According to DFT (r2SCAN), HfZr2Zn6 (space group P6/mmm) has a Re(ε) at 633 nm of -0.42 and an ε″(633 nm) of 15.

According to DFT (r2SCAN), Al₂Pd₅Ba (space group Immm) has a Re(ε) at 633 nm of -2.3 and an ε″(633 nm) of 21.

According to r²SCAN+rVV10, BiSnSr₂N (space group P4/mmm) has a Re(ε) at 633 nm of -5.7 and an ε″(633 nm) of 14.

According to DFT (r2SCAN), CuNi₄N (space group C2/c) has a Re(ε) at 633 nm of -4.2 and an ε″(633 nm) of 19.